Simulation summary

neutral OV center in 3C-SiC under (+1, +1, −1)% strain by ΔSCF r²SCAN with transition dipole from the orbitals -> radiative lifetime 34.0 ns
NV⁻ center in 3C-SiC with three Ge cap atoms under (−2, −2, +1.5)% strain by ΔSCF r²SCAN with transition dipole from the orbitals -> radiative lifetime 35.6 ns